Calculated properties

hydrolytic scission of the Si–Si bond of the silicon model cluster Si(OH)3-SiH3 in water with F⁻ assistance, 3 added explicit waters, c(etchant) = 1 mol/L, along the associative path by DLPNO-CCSD(T)/CBS//B3LYP-D4 plus ωB97M-V/SMD solvation (remark: this method missed its lab check; the change with temperature is unreliable) → lg(k/s⁻¹) per bond from Eyring theory at 80 °C and c(etchant) = 1 mol/L -0.9
H2Se on mono-H-terminated Si(100)-(2×1), both dimer atoms carrying one H each, molecular adsorbate, areal density 0.85 nm⁻² by r2SCAN+rVV10 (remark: not checked against measurements) → adsorption energy, defined as E(adsorbate/surface) − E(surface) − E(free adsorbate) -0.17 eV
orthorhombic Si2ON2 in Cmc21, interstitial tungsten (W_i) by HSE06 → d_min(W–N), q = -3 2.24 Å, d_min(W–N), q = -4 2.34 Å
gas-phase dissociative ionization e⁻ + Hf(NMe2)3(OEt) → Hf(NMe2)3 + OEt⁺ (rearranged) + 2 e⁻ by B2GP-PLYP-D3(BJ)//ωB97X-D3(BJ) (remark: not checked against measurements) → thermochemical threshold E_th(0 K) 11.65 eV
CHNH2* -> CNH2* + H* on PtSi(011) with Si termination, in the b < a < c setting by RPBE//rev-vdW-DF2 (remark: not checked against measurements; the surface itself rearranges) → energy of reaction with all species adsorbed separately 0.39 eV
amorphous phase of In-Ga-Zn-O with 1:3:6 cation stoichiometry, Ga atom (bonded to 4 O at 1.82 to 1.89 Å), no defects, quench #1 by LAK on r2SCAN geometries (remark: such values missed their lab check; a learned potential made the glass; the sign means little, as η is near 1) → nuclear quadrupole coupling constant C_Q of ⁷¹Ga 22.3 MHz
SiO2(101) (α-cristobalite, single SiOH: 4.9 nm⁻²), Si atom (in a molecule with no bond to the surface; bonded to O and 3 C) of intact adsorbed SiMe3(OEt), areal coverage of 0.61 per square nanometer by PBEsol ΔSCF on r2SCAN+rVV10 geometries (remark: not checked against measurements) → core-level Si 2p3/2 binding-energy shift (relative to Si bonded to O and 3 C in gaseous SiMe3(OEt)) 0.12 eV
reaction CoCp2* → Co(cyclo[CCHCHCHCH])(Cp)* + H* on Al/Co-terminated CoAl(110) by RPBE//rev-vdW-DF2 → apparent activation energy relative to the gas-phase reactant 0.20 eV
a-InZnO (In:Zn = 1:1), In atom (bonded to 6 O at 2.12 to 2.33 Å), no defects, quench #1 by r²SCAN (remark: such values missed their lab check, which had only other elements; a learned potential made the glass) → ¹¹⁵In NQCC (C_Q) 205 MHz, quadrupole asymmetry parameter η 0.30
RuO on Ru(0001) by RPBE//rev-vdW-DF2 (remark: the same calculation in rev-vdW-DF2 missed its lab check) → formation energy referenced to solid Ru and gas-phase H2O and H2 1.20 eV
4H-SiC in P63mc, Cl on C's site next to interstitial H, 4H polytype, charge +1, C1 symmetry, local vibrational mode: the 3rd highest of 3, a bend or wag of H across its bond to Si by r²SCAN → harmonic vibrational frequency 1305 cm^-1
monoclinic Ga2O3, cobalt on the gallium site (Co_Ga), charge -1, spin 3/2, on the Ga site with 6 O at a mean 2.00 Å, about Cs symmetry, nucleus: O with 2 Ga at 1.80 to 1.89 Å and 1 Co at 2.05 Å, 2.05 Å from the atom with the most spin, mean of 2 alike by HSE06 → principal component of A(¹⁷O) with the smallest absolute value -11.2 MHz, principal component of A(¹⁷O) with the second-largest magnitude -12.3 MHz, oxygen-17 hyperfine interaction tensor eigenvalue farthest from zero -19.7 MHz, core-polarization contribution to the ¹⁷O isotropic hyperfine coupling constant 1.71 MHz